compound; symmetry; case; method; HSE06-calculated oxygen adsorption energy ΔE_O [eV]; HSE06-calculated sulfur adsorption energy ΔE_S [eV]; E_ads(O) − E_ads(S) (HSE06) [eV]
AgZn2InS4; Pmn21; (110) surface; the study of adsorption in HSE06 (starting from r2SCAN's structures); 2.45; 1.09; 1.36